Formula, Space group, System, Method, Work function [eV]
(100)-oriented tetragonal Hf2GaSb3 surface, P-4m2, "terminated by a half layer of HfGaSb, with HfSb2 beneath", r²SCAN, 4.48
(10-11)-oriented rhombohedral Zr2CO surface, R3m, "Zr-terminated, with O beneath", r²SCAN, 3.41
(001)-oriented monoclinic HfNb5C4 surface, C2/m, "Nb-terminated, with Nb and C beneath", r²SCAN, 3.62
(101)-oriented tetragonal HoCo2Ge2 surface, I4/mmm, "Co-terminated, with Ge beneath", r²SCAN, 4.67
(130)-oriented orthorhombic V3GaN surface, Cmcm, "Ga-terminated, with 3 V beneath", r²SCAN, 4.35
(001)-oriented monoclinic Zr8Co2N surface, C2/m, "Zr-terminated, with Zr and Co beneath", r²SCAN, 3.04
(110)-oriented C15 ZrMo2 surface, Fd-3m, "terminated by a half layer of Mo, with ZrMo beneath", r²SCAN, 3.96
(100)-oriented cubic Ru3Sn7 surface, Im-3m, "RuSn4-terminated, with Ru4Sn4 beneath", r²SCAN, 4.32
(100)-oriented monoclinic Ti2GeSi surface, P21/m, "TiSi-terminated, with Ge beneath", r²SCAN, 4.12
(001)-oriented orthorhombic AgPdGaO4 surface, Imma, "terminated by a half layer of Ag, with 2 O beneath", r²SCAN, 5.18
(001)-oriented monoclinic Y2Fe2Si2C surface, C2/m, "YSi-terminated, with Fe beneath", r²SCAN, 3.13
(310)-oriented monoclinic HfNb8 surface, C2/m, "HfNb8-terminated, with HfNb8 beneath", r²SCAN, 4.54